We ran r²SCAN+rVV10 on Nb21S8 (No. 87) and found that its density is 7.73 g/cm³, its energy above competing phases is 6 meV/atom, its cohesive energy is 6.45 eV/atom and its states at Fermi level is 0.57 per eV per atom. We ran r²SCAN+D4 on TbBi2O4Br (No. 123) and found that its density is 8.67 g/cm³ and its energy above competing phases is -86 meV/atom. When LaPd2GeSb (P4/nmm) is calculated with r²SCAN+rVV10, the density is 8.71 g/cm³, the energy above competing phases is -34 meV/atom, the cohesive energy is 4.96 eV/atom and the states at Fermi level is 0.38 per eV per atom. When Mn3Ru2Si3 (P63/mcm) is calculated with r2SCAN, the density is 6.88 g/cm³, the energy above competing phases is 117 meV/atom, the cohesive energy is 4.92 eV/atom and the states at Fermi level is 0.38 per eV per atom. We ran r2SCAN on LiHf48 (No. 155) (spin polarization neglected) and found that its density is 13.18 g/cm³, its cohesive energy is 6.28 eV/atom and its states at Fermi level is 0.705 per eV per atom. We ran r²SCAN+rVV10 on Bi3AsTe6 (No. 160) and found that its density is 7.33 g/cm³, its energy above competing phases is 23 meV/atom and its cohesive energy is 2.75 eV/atom. When HgZn2S3 (No. 44) is calculated with r²SCAN+rVV10, the density is 5.59 g/cm³, the energy above competing phases is 21 meV/atom and the cohesive energy is 2.93 eV/atom. When CdMnI4 (No. 12) is calculated with r²SCAN+U+rVV10, the density is 5.34 g/cm³ and the energy above competing phases is 3 meV/atom. We ran HSE06+D3 on CuHgSe2 (No. 122) and found that its density is 7.53 g/cm³ and its energy above competing phases is 102 meV/atom. When Hf4C3Sb (P63/mmc) is calculated with r2SCAN, the density is 12.21 g/cm³, the energy above competing phases is 5 meV/atom, the cohesive energy is 7.36 eV/atom and the states at Fermi level is 0.22 per eV per atom. When Sr4Pd5Zn3 (P-6m2) is calculated with revTPSS, the density is 6.41 g/cm³ and the states at Fermi level is 0.44 per eV per atom. We ran r²SCAN+rVV10 on NaSCN (No. 62) and found that its density is 1.87 g/cm³, its energy above competing phases is 65 meV/atom and its cohesive energy is 4.63 eV/atom. In the lab, NaSCN (Pnma) shows a density of 1.73 g/cm³ (rhombic, 293 K). We ran r2SCAN on Bi4CdO8 (P-1) and found that its density is 8.16 g/cm³, its energy above competing phases is 102 meV/atom and its cohesive energy is 3.64 eV/atom. When CuC6N4H6 (No. 14) is calculated with r²SCAN+rVV10, the density is 1.93 g/cm³, the energy above competing phases is 226 meV/atom and the cohesive energy is 4.88 eV/atom. We ran r2SCAN on PtZn2Ga (No. 194) and found that its density is 10.51 g/cm³, its energy above competing phases is 2 meV/atom, its cohesive energy is 3.33 eV/atom and its states at Fermi level is 0.21 per eV per atom. We ran r²SCAN+rVV10 on La4Zn2O (No. 227) and found that its density is 6.73 g/cm³, its energy above competing phases is 25 meV/atom, its cohesive energy is 4.36 eV/atom and its states at Fermi level is 0.46 per eV per atom. We ran r²SCAN+rVV10 on W3MoSe8 (No. 187) and found that its density is 8.57 g/cm³, its energy above competing phases is 1 meV/atom and its cohesive energy is 5.05 eV/atom. When half-Heusler YPtSb is calculated with r2SCAN, the density is 9.44 g/cm³, the energy above competing phases is -173 meV/atom and the cohesive energy is 5.47 eV/atom. When Lu2IrIn (No. 123) is calculated with r2SCAN, the density is 12.48 g/cm³, the energy above competing phases is 19 meV/atom, the cohesive energy is 5.34 eV/atom and the states at Fermi level is 0.51 per eV per atom. When Sr8Ca18MgO27 (No. 166) is calculated with r2SCAN, the density is 3.95 g/cm³, the energy above competing phases is 44 meV/atom and the cohesive energy is 5.51 eV/atom. When Ti3Re2Cd (No. 123) is calculated with r2SCAN, the density is 10.65 g/cm³, the energy above competing phases is 2 meV/atom and the states at Fermi level is 0.71 per eV per atom. When Ga2GeTe (No. 115) is calculated with r²SCAN+rVV10, the density is 5.40 g/cm³ and the cohesive energy is 3.37 eV/atom. We ran r2SCAN on Y16Rh15In (No. 225) and found that its density is 7.87 g/cm³, its energy above competing phases is 26 meV/atom, its cohesive energy is 5.52 eV/atom and its states at Fermi level is 0.47 per eV per atom. When MoBe16Sn7Ge8As32 (No. 81) is calculated with r2SCAN, the density is 5.02 g/cm³, the energy above competing phases is 39 meV/atom and the cohesive energy is 3.53 eV/atom.